DFT results

| Crystal | Method | Remark | Result |
|---|---|---|---|
| SnS2(0001)/NaInS2(10-11) stack | r2SCAN+rVV10 | - | W_sep 0.242 J m-2; shortest interfacial contact distance 2.74 angstrom; interface dipole Δ 0.424 eV |
| monolayer CdI2 stacked on monolayer BiOI | HSE06 with r2SCAN's spin-orbit shift | - | theoretical band gap of BiOI 2.01 eV; theoretical band gap of CdI2 3.12 eV |
| CaS(100)/BaO(100) stack | r2SCAN+rVV10 | - | W_sep 0.927 J m-2; shortest interfacial contact distance 2.65 angstrom; interface dipole Δ 2.31 eV |
| K on SiGe(110) | r2SCAN | - | specific interfacial energy 0.314 J m-2 |
| LiCl(100)/AlAs(100) heterojunction | r2SCAN+rVV10 with HSE06 band edges | - | VBO (LiCl − AlAs) -4.59 eV; CBO (LiCl − AlAs) 1.33 eV |
| 4H-SiC/a-Si0.5Y0.5O1.5N0.17 interface | r2SCAN with hybrid band edges | a learned potential made the glass | ΔE_v (barrier for holes from 4H-SiC into Si0.5Y0.5O1.5N0.17) 1.76 eV |
| BaF2(111)/LaVO4(001) heterojunction | r2SCAN+rVV10 with HSE06 band edges | - | VBO (BaF2 − LaVO4) -0.948 eV; CBO (BaF2 − LaVO4) 2.77 eV |
| ZnIn2Se4(100)/ZnSe(110) stack | r2SCAN+rVV10 | - | W_sep 0.280 J m-2; shortest interfacial contact distance 2.41 angstrom; interface dipole Δ 0.598 eV |
| NiSb(0001)/trigonal La2O3(0001) stack | r2SCAN+rVV10 | this method failed a lab check: work of separation | W_sep 2.18 J m-2 |
| NaCl(100)/Ho2O2Se(0001) heterojunction, fit 2 | r2SCAN+rVV10 with HSE06 band edges | 4f levels left out | VBO (NaCl − Ho2O2Se) -2.80 eV; CBO (NaCl − Ho2O2Se) 0.926 eV |
| Sm(0001) deposited on CaO(100) | r2SCAN+rVV10 with HSE06 band edges | this method failed a lab check: a barrier's change between two metals on one substrate; 4f levels left out | n-type Schottky barrier 0.851 eV; p-type Schottky barrier 4.46 eV |
| Sb2Te3(0001)/rhombohedral Ga2O3(0001) stack | r2SCAN+rVV10 | - | W_sep 0.417 J m-2; shortest interfacial contact distance 2.92 angstrom; interface dipole Δ -0.883 eV |
| F-43m CdTe(110) on F-43m BAs(110) | r2SCAN+rVV10 with HSE06 band edges | - | VBO (CdTe − BAs) -0.778 eV; CBO (CdTe − BAs) -1.24 eV |
| Ru(0001)/ZnO(10−10) interface | r2SCAN+rVV10 | - | interlayer distance at the interface 2.04 angstrom |
| PdCoO2(01-12)/Er(0001) stack | r2SCAN+rVV10 | - | W_sep 4.55 J m-2; shortest interfacial contact distance 2.04 angstrom; interfacial contact potential 1.55 eV |
| LaPt2(110) deposited on CaF2(110) | r2SCAN+rVV10 with HSE06 band edges | this method failed a lab check: a barrier's change between two metals on one substrate | n-type Schottky barrier 2.82 eV; p-type Schottky barrier 6.67 eV |
| Mo(110)/Y2Si2O7(110) interface | r2SCAN+rVV10 with HSE06 band edges | - | n-type Schottky barrier 1.95 eV |
| GaN/a-Al0.5B0.5O0.91N0.39 interface | r2SCAN with hybrid band edges | a learned potential made the glass | ΔE_v (barrier for holes from GaN into Al0.5B0.5O0.91N0.39) 0.308 eV |
| bcc W(111)/Pt2B(0001) stack | r2SCAN+rVV10 | - | W_sep 4.35 J m-2; shortest interfacial contact distance 2.55 angstrom; interfacial contact potential -1.17 eV |
| β-W(100)/Nb3Pt(100) stack | r2SCAN+rVV10 | - | W_sep 6.74 J m-2; shortest interfacial contact distance 2.52 angstrom; interfacial contact potential 1.11 eV |
| TiW(110) [bcc (110)]/ZnF2(100) stack | r2SCAN+rVV10 | this method failed a lab check: work of separation | W_sep 2.86 J m-2 |
| Im-3m W(110) on P41212 TeO2(101) | r2SCAN+rVV10 | - | shortest interfacial contact distance 1.97 angstrom; interface dipole Δ 0.277 eV |
| cubic ZnS(100)/hexagonal GaN(11-20) stack | r2SCAN+rVV10 | - | W_sep 1.61 J m-2; shortest interfacial contact distance 1.93 angstrom; interface dipole Δ -0.630 eV |
| AlSb(110)/ZrCoBi(110) heterojunction | r2SCAN+rVV10 with HSE06 band edges | - | VBO (AlSb − ZrCoBi) -0.357 eV; CBO (AlSb − ZrCoBi) -0.0985 eV |